r²SCAN gives orthorhombic Sr3LaZnRuO8 (space group Amm2) a formation energy per atom of -2.58 eV atom⁻¹.
r²SCAN gives tetragonal Mg2ZrRh2 (space group I4/mmm) a formation energy per atom of -0.68 eV atom⁻¹.
r²SCAN+U+rVV10 gives monoclinic CoSi2O5 (space group C2/m) a formation energy per atom of -2.54 eV atom⁻¹.
r²SCAN gives trigonal Ta5Al2C4N4 (space group P-3m1) a formation energy per atom of -0.90 eV atom⁻¹.
HSE06 predicts that Y15CdIn15SiO48 (space group P1) has a formation energy per atom of -2.58 eV atom⁻¹.
r²SCAN predicts that orthorhombic Sc2AuN (space group Cmcm) (no spin) has a formation energy per atom of -1.40 eV atom⁻¹.
r²SCAN+rVV10 gives orthorhombic Ba4La(BO3)3Te (space group C2221) a formation energy per atom of -3.00 eV atom⁻¹.
r²SCAN predicts that hexagonal TiNbN2 (space group P63/mmc) has a formation energy per atom of -1.60 eV atom⁻¹.
GGA-PBEsol predicts that cubic Laves phase HfW2 has a formation energy per atom of -0.15 eV atom⁻¹.
r²SCAN+rVV10 predicts that tetragonal Ag2HgGeTe4 (space group I-42m) has a formation energy per atom of -0.08 eV atom⁻¹.
r²SCAN predicts that cubic MnCoNiSi (space group F-43m) has a formation energy per atom of -0.46 eV atom⁻¹.
r²SCAN gives tetragonal Mo31Rh5Al4 (space group P4/nmm) a formation energy per atom of -0.20 eV atom⁻¹.